Calculated properties

ordered Mg₀.₄Cd₀.₆Se (#36) was studied in r2SCAN, where its lowest principal piezoelectric d coefficient (E ∥ polar axis) equals -3.8 pC/N, its max. thickness-shear k² equals 3.0 %, its highest e31,f of a substrate-clamped film equals 0.31 C/m², its highest thin-film figure of merit for energy harvesting (e31,f²/ε) equals 1.3 GPa and its piezoelectric sensing figure of merit of a clamped film equals 4.0 GV/m.
CuAlP₂S₆ (#146) was studied in r2SCAN+rVV10, where its lowest principal piezoelectric d coefficient (E ∥ polar axis) equals -0.4 pC/N, its max. thickness-shear k² equals 0.8 %, its highest e31,f of a substrate-clamped film equals 0.24 C/m² and its highest thin-film figure of merit for energy harvesting (e31,f²/ε) equals 0.6 GPa.